Calculated properties

Within LDA (VWN), ScZrPSe (R3m, No. 160) is found to have a mean density of states in a window of roughly ±0.2 eV centred on E$_F$ of 0.308 states/eV per atom and a ⟨v$_F$⟩ of 3.163 10⁵ m/s.